DFT results

[DD-PBE0 on HSE06 geometries] cubic Y2O3 (Ia-3), Zr on Y's site, charge 0, spin 1/2, on the Y site with 6 O at a mean 2.28 Å, about C3 symmetry, nucleus: Y with 6 O at 2.24 to 2.34 Å, 3.81 Å from the atom with the most spin, mean of 3 alike (remark: hardly checked against measurements for such a metal; the isotropic part lacks core polarization): A_iso(⁸⁹Y) = -1.13 MHz, anisotropic ⁸⁹Y hyperfine parameter b (A∥ = a + 2b) = -1.10 MHz